Simulation summary

Crystal	Symmetry	Theory	Interband ε2 (0.5 eV)	Interband ε2 (0.75 eV)	Interband ε2 (1 eV)	Interband ε2 (1.25 eV)	Interband ε2 (1.5 eV)	Interband ε2 (2 eV)
TiCoPtCu	Pmmm	r2SCAN	25	28	36	45	46	47